Calculated properties

| Crystal | Case | Method | Remark | Computed occupied–unoccupied gap of the doped cell on the sampled k-grid [eV] |
|---|---|---|---|---|
| 2H-WSe2 (P63/mmc) with Re on 3.12% of the W sites (5.0×10²⁰ cm⁻³) | bulk layered crystal, periodic array of neutral dopants, at the undoped r2SCAN+rVV10 lattice, site symmetry mm2, no spin-orbit coupling | TASK on r2SCAN+rVV10 geometries | not checked against measurements; another form is close in energy, and other methods may prefer it; other states lie between the host-like edges | 0.323 |
| SiGe (space group F-43m) doped with 3.7×10²⁰ cm⁻³ O occupying 1.56% of the Ge sublattice | ordered alloy, periodic array of neutral dopants, at the undoped r2SCAN lattice, site symmetry mm2, no spin-orbit coupling | r2SCAN | not checked against measurements; other states lie between the host-like edges | 0.209 |
| GaN (P63mc) with F on 6.25% of the N sites (2.7×10²¹ cm⁻³) | periodic array of neutral dopants, at the undoped r2SCAN lattice, site symmetry m, no spin-orbit coupling | TASK on r2SCAN geometries | not checked against measurements; another form is close in energy, and other methods may prefer it | 1.738 |
| InAs (space group F-43m) doped with 5.6×10²⁰ cm⁻³ Cl occupying 3.12% of the As sublattice | periodic array of neutral dopants, at the undoped r2SCAN+rVV10 lattice, site symmetry mm2, no spin-orbit coupling | TASK on r2SCAN geometries | not checked against measurements; the host is distorted throughout the cell; other states lie between the host-like edges | 0.839 |
| Pb-doped 4H-SiC (P6₃mc, 1.56% of C sites substituted, 7.6×10²⁰ cm⁻³) | periodic neutral impurity centers of 3m symmetry, hexagonal site with a first shell of 4 Si, pristine r2SCAN lattice vectors, non-SOC calculation | LAK on r2SCAN geometries | not checked against measurements; another form is close in energy, and other methods may prefer it; other states lie between the host-like edges | 1.500 |
| Si3Ge (P-4m2) with a substitutional N concentration of 3.8×10²⁰/cm³ (1.04% of Si lattice sites) | ordered alloy, periodic neutral doping, site next to 4 Si atoms, host r2SCAN lattice, single mirror plane at the site, without spin-orbit coupling | r2SCAN | not checked against measurements; another form is close in energy, and other methods may prefer it; other states lie between the host-like edges | 0.382 |